| compound | functional | remark | log10(k_f/s⁻¹) at 200 °C | log10(k_f/s⁻¹) at 300 °C | log10(k_f/s⁻¹) at 400 °C | log10 of the reverse rate constant in s⁻¹ at 300 °C, per site at unit coverages | log10 of the reactive uptake coefficient per gas-surface collision at T = 300 °C |
|---|---|---|---|---|---|---|---|
| reaction RhCp(CO)2* → RhCp(CO)* + CO* on Si-terminated MnP-type RhSi(011) (axes b < a < c) | harmonic transition-state theory on optB88-vdW//rev-vdW-DF2 | the same calculation in rev-vdW-DF2 missed its lab check on barriers; the barrier may be too low, as DFT didn't follow the whole path | 9.0 | 9.7 | 10.2 | 4.1 | 0.0 |